[DFT-HSE06] LaZrPd2 (space group P4/mmm), (110) surface, 4.7 Å film (remark: doubtful: it includes the strain energy of another functional's geometry): surface energy = 0.96 J/m2
[DFT-PBEsol] tetragonal ZrTiSn(100) surface (space group I4/mmm, No. 139), 5.9-Å-thick slab: surface energy = 1.99 J/m2